* Nb4Ni4SiGe3 (space group I4mm): MN15-L density of electronic states g(E) within roughly 0.4 eV on either side of the Fermi level 0.699 states/eV per atom